W$_2$MoS$_4$Te$_2$ (space group Cm) | r2SCAN+D3(BJ) | formation enthalpy: -0.69 eV atom⁻¹
Pd4GeSi3 (space group Pm) | HSEsol | near-Fermi-level density of states (DOS, window half-width ≈ 0.4 eV): 0.226 states/eV per atom
Cu$_4$MnTe$_4$ (space group I$\bar{4}$2m), Re substitutional on Mn, site fraction 1/4 | DFT (PBEsol) | near-Fermi-level density of states (DOS, window half-width ≈ 0.4 eV): 0.387 states/eV per atom | degree of spin polarisation around E$_F$: 37.87 % | total magnetization of the cell: 11.95 Bohr magnetons | maximum spin magnetic moment on a single atom: 3.737 Bohr magnetons
Hf$_2$PtSe$_4$Te$_2$, neutral Te-on-Se antisite (site 2 of 4) in a sheet, 27 atoms per supercell | DFT (PBEsol) | E$_{vac}$ − E$_{CBM}$: 4.45 eV
HfPd2Cu (space group Pmmn), Nb substituting for Hf, 1 in 8 | HSEsol | near-Fermi-level density of states (DOS, window half-width ≈ 0.4 eV): 0.312 states/eV per atom
CsCl-type ScRu, Zr substitutional on Sc, site fraction 1/16 | LAK | near-Fermi-level density of states (DOS, window half-width ≈ 0.4 eV): 0.791 states/eV per atom
ordered AlP$_{0.4}$Sb$_{0.6}$ (space group R3m) | DFT (PBEsol) | directionally averaged hole effective mass (harmonic mean): 0.228 m₀ | modulus of rigidity (Hill average): 33.53 GPa | E$_{Hill}$: 85.37 GPa | elastic stiffness coefficient c$_{11}$: 112.0 GPa | elastic stiffness coefficient c$_{12}$: 39.02 GPa
Rh$_2$CuAl (space group P4/mmm), neutral Al-on-Rh antisite, 32-atom supercell, referenced to the pure elements | PET-OMAD-S (machine-learned potential) | formation enthalpy: -0.31 eV
Zr3Co2PdAl3 (space group P-62m) | DFT (PBEsol) | near-Fermi-level density of states (DOS, window half-width ≈ 0.2 eV): 0.552 states/eV per atom | modulus of rigidity (Hill average): 64.00 GPa | E$_{Hill}$: 168.4 GPa | elastic stiffness coefficient c$_{11}$: 237.0 GPa | elastic stiffness coefficient c$_{12}$: 87.83 GPa | elastic stiffness coefficient c$_{13}$: 135.3 GPa
V$_2$Te$_3$, Bi substitutional on Te (site 1 of 3) in a sheet, Bi doping level: 16.7% | DFT (r2SCAN) | near-Fermi-level density of states (DOS, window half-width ≈ 0.4 eV): 0.501 states/eV per atom
BaLaAu$_2$Zn$_2$ (space group P$\bar{3}$m1) | MACE-MPA-0 (machine-learned potential) | elastic stiffness coefficient c$_{44}$: 19.35 GPa | Poisson's ratio (Voigt–Reuss–Hill average): 0.323
YMoN$_3$ (space group Pmc2$_1$) | hybrid DFT (HSE06) | lattice parameter a: 3.525 Å | b: 5.932 Å | length of lattice vector c: 6.156 Å | crystal density: 5.854 g/cm^3 | average nearest-neighbor distance ⟨d$_{NN}$⟩: 1.918 Å | min. internuclear distance: 1.763 Å